First-principles data

C transport along the Σ7 symmetric tilt grain boundary of fcc Rh (boundary plane (321), tilt axis [-111]) by DFT (r2SCAN) (remark: this method missed its lab check) => diffusion activation energy along [-111], including any defect formation 0.60 eV, diffusion activation energy along [1-45], including any defect formation 0.86 eV, activation energy difference relative to bulk diffusion, along the easiest direction -1.01 eV, minimum Qgb plus segregation energy, relative to lattice diffusion -1.46 eV
Cl diffusing through the bulk of bcc Mo by DFT (PBEsol) (remark: the same calculation in r2SCAN missed its lab check) => Q = E_f + Em (E_f = 0 if no defect must form) 3.16 eV
W self-diffusion along the Σ3 (111)[1-10] symmetric tilt grain boundary in bcc W by DFT (r2SCAN) (remark: this method missed its lab check) => diffusion activation energy along [1-10], including any defect formation 2.28 eV, diffusion activation energy along [11-2], including any defect formation 2.28 eV, activation energy difference relative to bulk diffusion, along the easiest direction -3.20 eV
Se diffusion along the Σ5 (310)[001] symmetric tilt grain boundary in fcc Ag by RPBE (remark: the same calculation in r2SCAN missed its lab check; may depend on the cell's width) => diffusion activation energy along [001], including any defect formation 0.52 eV, activation energy difference relative to bulk diffusion, along the easiest direction -0.45 eV, minimum Qgb plus segregation energy, relative to lattice diffusion -0.87 eV
Rh self-diffusion along the coherent interface of Rh(111) with Ru(0001), matched at 1:1 surface cells, rotated by 0°, Ru strained by -0.6% and -0.6% by RPBE (remark: the same calculation in r2SCAN missed its lab check; an idealized interface) => diffusion activation energy along [-101], including any defect formation 3.38 eV, diffusion activation energy along [1-21], including any defect formation 3.38 eV, activation energy difference relative to bulk diffusion, along the easiest direction -0.06 eV
Mn diffusion along the Σ5 (210)[001] symmetric tilt grain boundary in fcc Cu by RPBE (remark: the same calculation in r2SCAN missed its lab check) => diffusion activation energy along [001], including any defect formation 0.87 eV, diffusion activation energy along [1-20], including any defect formation 0.90 eV, activation energy difference relative to bulk diffusion, along the easiest direction -0.78 eV, minimum Qgb plus segregation energy, relative to lattice diffusion -0.96 eV
Ir self-diffusion along the Σ5 (001) twist grain boundary in fcc Ir by DFT (r2SCAN) (remark: this method missed its lab check) => diffusion activation energy along [310], including any defect formation 2.27 eV, diffusion activation energy along [-130], including any defect formation 2.27 eV
oxygen diffusion along the coincidence-site-lattice interface between copper (111) and nitrogen-terminated TiN(111), 4:3 coincidence cell, rotation angle 30°, TiN strained by -2.4% and -2.4% by DFT (PBEsol) (remark: the same calculation in r2SCAN missed its lab check; an idealized interface) => diffusion activation energy along [-101], including any defect formation 0.80 eV, diffusion activation energy along [1-21], including any defect formation 0.80 eV, activation energy difference relative to bulk diffusion, along the easiest direction 0.22 eV, minimum Qgb plus segregation energy, relative to lattice diffusion -0.13 eV
Ru self-diffusion along the (21-31) twin boundary in hcp Ru by DFT (r2SCAN) (remark: this method missed its lab check) => diffusion activation energy along [-12-1-3], including any defect formation 2.37 eV, activation energy including any defect formation (in the plane, perpendicular to [-12-1-3]) 2.37 eV, activation energy difference relative to bulk diffusion, along the easiest direction -2.90 eV
O diffusion in the fcc Al matrix, away from grain boundaries by DFT (r2SCAN) (remark: this method missed its lab check) => Q = E_f + Em (E_f = 0 if no defect must form) 1.24 eV
Mo self-diffusion along the metastable form of the coincidence interface of Mo(110) with two sheets of graphene, commensurate 16:22 surface cells, θ = 6.2°, ε(graphene) = -0.1%, -2.6% by rev-vdW-DF2 (remark: the same calculation in r2SCAN missed its lab check; an idealized interface; the clean interface may be only metastable) => diffusion activation energy along [-111], including any defect formation 2.16 eV, diffusion activation energy along [1-12], including any defect formation 2.16 eV, activation energy difference relative to bulk diffusion, along the easiest direction -1.89 eV
Cr transport along the Σ7 symmetric tilt grain boundary of fcc Au (boundary plane (321), tilt axis [-111]) by DFT (PBEsol) (remark: the same calculation in r2SCAN missed its lab check; may depend on the cell's width) => diffusion activation energy along [1-45], including any defect formation 1.10 eV, activation energy difference relative to bulk diffusion, along the easiest direction -0.59 eV, minimum Qgb plus segregation energy, relative to lattice diffusion -0.59 eV
Rh self-diffusion along the coincidence interface of Rh(111) with Al-terminated α-Al2O3(0001), 3:1 coincidence cell, rotation angle 30°, Al2O3 strained by -2.2% and -2.2% by RPBE (remark: the same calculation in r2SCAN missed its lab check; an idealized interface; the cell's two interfaces act on each other across the thin layer) => diffusion activation energy along [-101], including any defect formation 2.36 eV, diffusion activation energy along [1-21], including any defect formation 2.36 eV, activation energy difference relative to bulk diffusion, along the easiest direction -1.08 eV
Mo self-diffusion along the coincidence interface of Mo(110) with Ta-terminated WC-type TaN(0001), 15:14 coincidence cell, rotation angle 0.4°, TaN strained by 1.4% and -0.7% by DFT (PBEsol) (remark: the same calculation in r2SCAN missed its lab check; an idealized interface) => diffusion activation energy along [-111], including any defect formation 4.14 eV, diffusion activation energy along [1-12], including any defect formation 3.86 eV
Mo self-diffusion along the coincidence interface of Mo(110) with Ti-terminated TiN(111), matched at 14:13 surface cells, rotated by 0.8°, TiN strained by 0.2% and -2.7% by DFT (PBEsol) (remark: the same calculation in r2SCAN missed its lab check; an idealized interface) => diffusion activation energy along [-111], including any defect formation 3.78 eV, diffusion activation energy along [1-12], including any defect formation 3.78 eV, activation energy difference relative to bulk diffusion, along the easiest direction -0.44 eV
Mo self-diffusion along the coincidence interface of Mo(110) with N-terminated wurtzite AlN(000-1), matched at 6:5 surface cells, rotated by 19.5°, AlN strained by 1.4% and -0.6% by RPBE (remark: the same calculation in r2SCAN missed its lab check; an idealized interface) => diffusion activation energy along [-111], including any defect formation 1.69 eV, diffusion activation energy along [1-12], including any defect formation 1.69 eV, activation energy difference relative to bulk diffusion, along the easiest direction -2.26 eV
titanium self-diffusion along the symmetric [1-210] tilt grain boundary on the (10-12) plane in hcp Ti by DFT (r2SCAN) (remark: this method missed its lab check; the host has moments that may be an artifact; not relaxed in its magnetic state) => diffusion activation energy along [10-1-1], including any defect formation 2.05 eV, activation energy difference relative to bulk diffusion, along the easiest direction -1.01 eV
Mn diffusion along the coincidence interface of Cu(111) with β-Si3N4(0001), matched at 9:1 surface cells, rotated by 0°, Si3N4 strained by -0.3% and -0.3% by DFT (PBEsol) (remark: the same calculation in r2SCAN missed its lab check; an idealized interface) => diffusion activation energy along [-101], including any defect formation 1.81 eV, diffusion activation energy along [1-21], including any defect formation 1.81 eV, activation energy difference relative to bulk diffusion, along the easiest direction -0.22 eV, minimum Qgb plus segregation energy, relative to lattice diffusion -0.50 eV
Mo self-diffusion along the coincidence interface of Mo(110) with bcc Ta(110), matched at 9:8 surface cells, rotated by 19.5°, Ta strained by 1.1% and 1.1% by DFT (r2SCAN) (remark: this method missed its lab check; an idealized interface; metastable, as the host can rebuild around the defect; an atom of the conductor has entered the other material) => diffusion activation energy along [-111], including any defect formation 4.75 eV, diffusion activation energy along [1-12], including any defect formation 4.75 eV
Rh self-diffusion along the coincidence interface of Rh(111) with Ti(0001), coincidence lattice with 16:13 surface cells, θ = 13.9°, ε(Ti) = 1.6%, 1.6% by DFT (PBEsol) (remark: the same calculation in r2SCAN missed its lab check; an idealized interface; metastable, as the host can rebuild around the defect; a lower path may exist) => diffusion activation energy along [-101], including any defect formation 3.23 eV, diffusion activation energy along [1-21], including any defect formation 3.23 eV
Cu self-diffusion along the coincidence interface of Cu(111) with Si-terminated 3C-SiC(111), 13:9 coincidence cell, rotation angle 13.9°, SiC strained by -1.4% and -1.4% by DFT (PBEsol) (remark: the same calculation in r2SCAN missed its lab check; an idealized interface) => diffusion activation energy along [-101], including any defect formation 1.77 eV, diffusion activation energy along [1-21], including any defect formation 1.77 eV, activation energy difference relative to bulk diffusion, along the easiest direction -0.30 eV